First-principles data

[LC-ωPBE-D3(BJ)/SMD//B3LYP-D4] the aqueous oxidation of the Si-Si bond of SiF3-SiH(SiH3)2 (a cluster model of silicon) by peracetic acid, 3 further explicit waters, etchant at 1 mol/L, multistep oxidation (remark: this method missed its lab check): ΔG_RC relative to isolated reactants (T = 25 °C) = 26.9 kJ mol⁻¹, Gibbs free energy of the first transition state (Si-O bond formation and H transfer) relative to the separated reactants at 25 °C = 30.4 kJ mol⁻¹, Gibbs energy of the addition intermediate at 25 °C measured from the isolated reactants = 23.3 kJ mol⁻¹, Gibbs free energy of TS2 relative to the free reactants at 25 °C (2 Si–O bonds form, Si–Si breaks and O–O breaks) = 65.3 kJ mol⁻¹, product-complex free energy at 25 °C, referenced to the free reactants = -501.4 kJ mol⁻¹
[PBE0-D3(BJ)/SMD//B3LYP-D4] the aqueous cleavage of the Si-N bond of Si(OSiH3)2(NH2)-NHSiH3 (a cluster model of silicon oxynitride) by HF with H3PO4, 3 further explicit waters, etchant at 1 mol/L, its parts already together, associative path (remark: this method missed its lab check): ΔG_RC relative to isolated reactants (T = 25 °C) = -3.7 kJ mol⁻¹, relative Gibbs energy of TS1 (Si-O formation, 25 °C, separated reactants taken as zero) = 9.7 kJ mol⁻¹, relative Gibbs energy of intermediate 1 (adduct, 25 °C, separated reactants = 0) = -20.9 kJ mol⁻¹, ΔG(TS2, 2 H transfers) vs. separated reactants at 25 °C = -3.0 kJ mol⁻¹, relative free energy at 25 °C of the adduct formed as the second intermediate, with the sum of the isolated reactants set to zero = -27.8 kJ mol⁻¹, G(TS3) − ΣG(isolated reactants) for Si–F bond making with H transfer at 25 °C = 9.2 kJ mol⁻¹
[LC-ωPBE-D3(BJ)/SMD//B3LYP-D4] the aqueous cleavage of the Si-H bond of Si(SiH3)2(OH)-H (a cluster model of silicon) by acid hydrolysis with H3O⁺, 3 further explicit waters, etchant at 1 mol/L, direct path with no adduct (remark: this method missed its lab check; probably too high, as the hydronium must stay beside the bond): ΔG_RC relative to isolated reactants (T = 25 °C) = 29.5 kJ mol⁻¹, Gibbs free energy of activation for Si–O bond formation, Si–H bond cleavage and 2 H transfers at 25 °C relative to the separated reactants = 117.6 kJ mol⁻¹, product-complex free energy at 25 °C, referenced to the free reactants = -32.7 kJ mol⁻¹
[PBE0-D3(BJ)/SMD//B3LYP-D4] aqueous Si-Si bond oxidation with H₂O₂ as the oxidant in the SiF₃-Si(SiH₃)₂GeH₃ cluster used to model SiGe, with 3 extra water molecules treated explicitly, 1 mol L⁻¹ etchant, oxidation via a multistep mechanism (remark: this method missed its lab check): ΔG_RC relative to isolated reactants (T = 25 °C) = 32.1 kJ mol⁻¹, Gibbs free energy of the first transition state (Si-O bond formation and H transfer) relative to the separated reactants at 25 °C = 32.4 kJ mol⁻¹, Gibbs energy of the addition intermediate at 25 °C measured from the isolated reactants = 27.3 kJ mol⁻¹, G_rel of TS2 (Si–O formation + Si–Si scission + O–O scission + H transfer, 25 °C, zero at isolated reactants) = 42.2 kJ mol⁻¹, product-complex free energy at 25 °C, referenced to the free reactants = -467.1 kJ mol⁻¹
[LC-ωPBE-D3(BJ)/SMD//B3LYP-D4] Si–C bond cleavage in the SiC or SiCO cluster model Si(OH)₃-CH₂SiH₃ by HF₂⁻ in aqueous solution, with 3 extra explicit water molecules and 1 M etchant, via an associative route (remark: this method missed its lab check): ΔG_RC relative to isolated reactants (T = 25 °C) = 17.4 kJ mol⁻¹
[PBE0-D3(BJ)/SMD//B3LYP-D4] Si-H bond cleavage in SiH(SiH₃)F-H (Si cluster model) by aqueous F⁻, with 3 extra explicit water molecules and 1 M etchant, via an associative route (remark: this method missed its lab check): ΔG_RC relative to isolated reactants (T = 25 °C) = 30.2 kJ mol⁻¹, Gibbs energy of the addition intermediate at 25 °C measured from the isolated reactants = 6.5 kJ mol⁻¹, ΔG_TS2 (Si-H breaking + H transfer, T = 25 °C, relative to the free reactants) = 83.9 kJ mol⁻¹, product-complex free energy at 25 °C, referenced to the free reactants = -64.1 kJ mol⁻¹
[LC-ωPBE-D3(BJ)/SMD//B3LYP-D4] HF-mediated Ti–O bond scission in the TiO₂ model cluster Ti(OH)F₂-OTi(OH)₃ in water, explicit solvation by 3 further H2O, 1 mol dm⁻³ etchant, mechanism in which the metal first coordinates the new ligand (remark: this method missed its lab check; includes the metal's uptake of water; the metal may hold too few waters; forms with a further bridge, which can be much lower, were left out): ΔG_RC relative to isolated reactants (T = 25 °C) = -13.0 kJ mol⁻¹, Gibbs free energy of the first transition state (Ti-F bond formation and H transfer) relative to the separated reactants at 25 °C = 2.0 kJ mol⁻¹, relative Gibbs energy ΔG of the intermediate (bond uncleaved, incoming non-water group bound to the metal, 25 °C, separated reactants as zero) = -53.3 kJ mol⁻¹, product-complex free energy at 25 °C, referenced to the free reactants = -23.8 kJ mol⁻¹
[DLPNO-CCSD(T)/CBS//B3LYP-D4 plus ωB97M-V/SMD solvation] Si-N bond-breaking step in wet etching of SiCN (modeled by the SiF₃-N(CH₃)SiH₃ cluster) by liquid water, extra explicit H2O: 3, medium: pure water, mechanism: associative (remark: this method missed its lab check): ΔG_RC relative to isolated reactants (T = 25 °C) = 27.1 kJ mol⁻¹, relative Gibbs energy of TS1 (Si-O formation, 25 °C, separated reactants taken as zero) = 46.1 kJ mol⁻¹, relative Gibbs energy of intermediate 1 (adduct, 25 °C, separated reactants = 0) = 21.6 kJ mol⁻¹, ΔG‡(TS2, H transfer) measured from the separated reactants at 25 °C = 55.6 kJ mol⁻¹, relative free energy at 25 °C of the adduct formed as the second intermediate, with the sum of the isolated reactants set to zero = -18.7 kJ mol⁻¹, product-complex free energy at 25 °C, referenced to the free reactants = -56.7 kJ mol⁻¹
[PBE0-D3(BJ)/SMD//B3LYP-D4] the aqueous cleavage of the Si-N bond of Si(CH3)2(NH2)-NHSiH3 (a cluster model of SiCN) by water, 3 further explicit waters, in pure water, associative path (remark: this method missed its lab check): ΔG_RC relative to isolated reactants (T = 25 °C) = 11.0 kJ mol⁻¹, Gibbs energy of the addition intermediate at 25 °C measured from the isolated reactants = 8.8 kJ mol⁻¹, relative Gibbs energy of TS2 at 25 °C (Si-N cleavage and 2 H transfers, separated reactants set to zero) = 44.1 kJ mol⁻¹, product-complex free energy at 25 °C, referenced to the free reactants = -21.2 kJ mol⁻¹
[LC-ωPBE-D3(BJ)/SMD//B3LYP-D4] the aqueous cleavage of the Si-O bond of Si(OH)3-OCH3 (a cluster model of deposited SiO2) by H3PO4, 3 further explicit waters, etchant at 1 mol/L, associative path (remark: this method missed its lab check): ΔG_RC relative to isolated reactants (T = 25 °C) = 8.3 kJ mol⁻¹, relative Gibbs energy of intermediate 1 (adduct, 25 °C, separated reactants = 0) = 49.4 kJ mol⁻¹, ΔG‡(TS2, H transfer) measured from the separated reactants at 25 °C = 63.3 kJ mol⁻¹, relative free energy at 25 °C of the adduct formed as the second intermediate, with the sum of the isolated reactants set to zero = 47.3 kJ mol⁻¹, product-complex free energy at 25 °C, referenced to the free reactants = 10.7 kJ mol⁻¹
[ωB97M-V/SMD//B3LYP-D4] reaction of H₂O₂ with Ge(SiH₃)₃–OH (model compound for SiGe) in water that cleaves the Ge–O linkage but not the reagent's O–O bond, 3 more waters included explicitly, 1 mol dm⁻³ etchant, proceeds directly with no adduct (remark: this method missed its lab check): ΔG_RC relative to isolated reactants (T = 25 °C) = 21.2 kJ mol⁻¹, ΔG‡ relative to separated reactants (Ge-O forming, Ge-O breaking, 4 H transfers, 25 °C) = 100.9 kJ mol⁻¹, product-complex free energy at 25 °C, referenced to the free reactants = 18.8 kJ mol⁻¹
[PBE0-D3(BJ)/SMD//B3LYP-D4] aqueous hydrolysis of the silicon–nitrogen bond by H2O in silicon nitride modeled as the Si(OH)₃-NHSiH₃ cluster, extra explicit H2O: 6, medium: pure water, mechanism: associative (remark: this method missed its lab check): ΔG_RC relative to isolated reactants (T = 25 °C) = 2.9 kJ mol⁻¹, relative Gibbs energy of TS1 (Si-O formation, 25 °C, separated reactants taken as zero) = 68.0 kJ mol⁻¹, Gibbs energy of the addition intermediate at 25 °C measured from the isolated reactants = 65.1 kJ mol⁻¹, ΔG‡(TS2) with respect to the separated reactants for Si–N bond scission at 25 °C = 68.2 kJ mol⁻¹, product-complex free energy at 25 °C, referenced to the free reactants = -24.9 kJ mol⁻¹
[LC-ωPBE-D3(BJ)/SMD//B3LYP-D4] water attack facilitated by H₃PO₄(aq) on the SiN_x model cluster SiF₃-NHSiF₃ with rupture of the Si–N bond, with 3 extra explicit water molecules and 1 M etchant, via an associative route (remark: this method missed its lab check): ΔG_RC relative to isolated reactants (T = 25 °C) = 19.0 kJ mol⁻¹, relative Gibbs energy of intermediate 1 (adduct, 25 °C, separated reactants = 0) = -7.8 kJ mol⁻¹, ΔG‡ of TS2 (Si–O bond making with H transfer, 25 °C) measured from the separated reactants = 29.3 kJ mol⁻¹, relative free energy at 25 °C of the adduct formed as the second intermediate, with the sum of the isolated reactants set to zero = 3.0 kJ mol⁻¹, ΔG‡ of TS3 (step with 2 H transfers) with respect to the separated reactants at 25 °C = 23.3 kJ mol⁻¹, ΔG(separated reactants → adduct IM3) at 25 °C = -21.1 kJ mol⁻¹
[LC-ωPBE-D3(BJ)/SMD//B3LYP-D4] Ge–Si bond cleavage in Ge(SiH₃)(OH)₂-SiH₃ (a cluster model of SiGe) by OH⁻ in aqueous solution, with 2 extra explicit water molecules and 1 M etchant, via an associative route (remark: this method missed its lab check): ΔG_RC relative to isolated reactants (T = 25 °C) = 8.6 kJ mol⁻¹, Gibbs free energy of the first transition state (Ge-O bond formation and H transfer) relative to the separated reactants at 25 °C = 19.8 kJ mol⁻¹, relative Gibbs energy of intermediate 1 (adduct, 25 °C, separated reactants = 0) = 23.3 kJ mol⁻¹, ΔG‡(TS2) with respect to the separated reactants for Ge–Si bond scission at 25 °C = 72.8 kJ mol⁻¹, ΔG of the second intermediate vs. separated reactants (bond broken, new group bound to the center, 25 °C) = 68.2 kJ mol⁻¹, free energy of the H-transfer transition state TS3 relative to the isolated reactants at 25 °C = 74.8 kJ mol⁻¹
[r2SCAN-D4/SMD//B3LYP-D4] the aqueous cleavage of the B-O bond of [BF3-OSiH3]⁻ (a cluster model of borosilicate glass) by OH⁻, 3 further explicit waters, etchant at 1 mol/L, direct path with no adduct (remark: this method missed its lab check; continuum solvation is poor at so high a charge): ΔG_RC relative to isolated reactants (T = 25 °C) = 29.3 kJ mol⁻¹, transition-state Gibbs energy measured from the separated reactants, for formation of one B-O bond, breaking of another and transfer of H, 25 °C = 179.6 kJ mol⁻¹, product-complex free energy at 25 °C, referenced to the free reactants = -0.8 kJ mol⁻¹
[r2SCAN-D4/SMD//B3LYP-D4] the aqueous cleavage of the Si-O bond of Si(OH)F2-OSiH3 (a cluster model of SiO2) by water, no further explicit waters, etchant at 1 mol/L, associative path (remark: this method missed its lab check): ΔG_RC relative to isolated reactants (T = 25 °C) = -1.4 kJ mol⁻¹, relative Gibbs energy of TS1 (Si-O formation, 25 °C, separated reactants taken as zero) = 29.8 kJ mol⁻¹, Gibbs energy of the addition intermediate at 25 °C measured from the isolated reactants = 27.8 kJ mol⁻¹, G(TS2) − G(separated reactants) for Si–O bond breaking with H transfer at 25 °C = 111.1 kJ mol⁻¹, product-complex free energy at 25 °C, referenced to the free reactants = 17.9 kJ mol⁻¹